First-principles data

ωB97X-D3(BJ) run on protonolysis reaction In(CH3)F2(g) + HF(g) → InF3(g) + CH4(g) finished: ΔS of reaction at 1 bar and 298 K = -19.0 J/(mol K), ΔZPVE from reactants to products = 3.7 kJ mol⁻¹
r²SCAN+rVV10 run on non-polar orthorhombic (Pbcn) Hf0.5Zr0.5O2 with Ge on 3.12% of the cation sites and Ti on 3.12% of the cation sites, stress-free, one quasi-random Hf15Zr15GeTiO64 cell finished: V/N_cation = 35.91 Å^3
RPBE//rev-vdW-DF2 run on reaction Rh(CH2CHCH2)(CO)2* → Rh(CO)2* + CH2CHCH2* on Si-terminated MnP-type RhSi(011) (axes b < a < c) precovered with 3.8 N(CH3)2 per nm², 1.58 nm² surface supercell (remark: the saddle is mainly another motion than the bond's breaking) finished: saddle-point energy with respect to the gaseous reactant = 1.30 eV, coverage-induced shift of the transition-state energy from its clean-surface value, both relative to the gas phase = 2.49 eV
HSE06-D3(BJ)//r²SCAN+rVV10 with a ωB97M-V cluster correction run on α-cristobalite SiO2(101) with a single-silanol density of 4.9 nm⁻², reaction In-O-H* + SiH3(NiPr2) → In-O-SiH3* + HNiPr2 (next cycle's ligand exchange; following O-H* + InMe3 → O-InMe2* + CH4 and then O-InMe2* + H2O → O-InMe(OH)* + CH4 and then O-InMe(OH)* + H2O → O-In(OH)2* + CH4; the grafted In is bonded to one O and one OH of the surface), 1.63 nm² surface cell (remark: not checked against measurements; other bonds change too; the starting surface has a lower form) finished: reaction energy with reactants and products at infinite separation = -0.72 eV, reaction energy from isolated reactants to adsorbed products (before desorption) = -2.09 eV, energy of desorption of the volatile reaction product = 1.38 eV
r²SCAN+rVV10//rev-vdW-DF2 run on H abstraction from adsorbed Ru(chd)(CO)3, giving Ru(cyclo[CH2CHCHCHCHCH])(CO)3* and H*, on ruthenium(10-15) bearing a CO precoverage of 5.9 nm⁻², 1.69 nm² cell, chd: 1,3-cyclohexadiene (remark: the same calculation in rev-vdW-DF2 missed its lab check on clean surfaces' barriers; an adsorbate's ring lies on the surface, and has nearly left its metal; an adsorbed state may be short-lived; the barrier may be far too high, as the path may not begin at the reactant's lowest pose) finished: reverse reaction barrier with respect to separately adsorbed products = 2.73 eV
PBEsol on r²SCAN geometries run on cubic Mo3Al [No. 223], vacancy-mediated Mn diffusion, on the Mo sublattice, in a pair with one Mo vacancy finished: magnetic moment of Mn at the transition state = 1.44 μB
HISS run on O vacancy with 2 H atoms added near the interface between HfO2 and Si(001), located 6.5 Å into the amorphous HfO2 film from interface 1, the upper (001) silicon surface (remark: one site in one model; one charge is only metastable; the passivant doesn't stay bonded at the defect; an unsure charge correction; its depth differs with its charge; the same calculation in HSE06 missed its lab check) finished: energy of the +4/+2 charge transition level above the valence-band maximum of silicon = -0.32 eV, energy of the +3/+2 charge transition level above the valence-band maximum of silicon = -1.42 eV
rev-vdW-DF2 run on dissociation of adsorbed cyclo[CH(SiCl)CHCHCHCH] into adsorbed Cp and adsorbed SiCl on Mo/Si-terminated tetragonal MoSi2(110) (remark: this method missed its lab check) finished: reaction barrier measured from the adsorbed reactant = 0.85 eV
HSE06 run on h-boron nitride, (C_N–V_B) defect complex, at the measured lattice, charge -1, spin 1/2, about C1 symmetry, nucleus: B with 2 N at 1.44 to 1.55 Å and 1 C at 1.69 Å, 1.69 Å from the atom with the most spin (remark: a lower, rearranged state exists; in a test radical the isotropic part was over 25% off the all-electron value) finished: a_iso(¹¹B) = -23.8 MHz, dipolar hyperfine coupling T of ¹¹B (A∥ = a_iso + 2T) = 2.29 MHz
HSE06 on r²SCAN geometries run on amorphous In-Zn-O with In:Zn = 1:2, O atom (bonded to 1 In and 3 Zn at 1.92 to 2.13 Å), quenched, defect-free, sample ID 7 (remark: such values missed their lab check; a learned potential made the glass) finished: ¹⁷O QCC (C_Q) = -1.14 MHz
HISS run on ordinary Si-Si bond with 2 additional fluorine atoms close to the interface between SiO2 and Si0.75Ge0.25(001) coherently strained to Si, in the Si0.75Ge0.25, 1.6 Å away from interface 1 (remark: one site in one model; its depth differs with its charge; not checked against measurements) finished: binding energy of 2 F relative to free atoms (positive = bound), in charge state 0 before and after = 9.47 eV, E_bind (positive = bound) referenced to 2 F atoms in vacuum, EF = EV of Si0.75Ge0.25 = 9.47 eV, binding energy of 2 F atoms with respect to free atoms, positive for bound, Fermi level at the middle of the Si0.75Ge0.25 band gap = 9.47 eV, binding energy relative to 2 atomic F (positive if bound), EF = E_VBM + Eg of Si0.75Ge0.25 = 9.47 eV
finite-field PBEsol run on α-Al2O3(0001) (hydroxylated, bridging OH: 15.3 nm⁻²), those unreacted O-H bonds that were held in place (14 per cell) around the step O-SiMe3* + ZnEt2 → O-ZnEt* + SiMe3Et (earlier: SiMe3(NMe2) binds at O-H and loses NMe2 as HNMe2), 1.4 nm² supercell (remark: not checked against measurements; another conformer than in r2SCAN+rVV10; each bond is taken as a local mode) finished: summed IR stretch intensity (before the step, E ⊥ surface) = 66 km/mol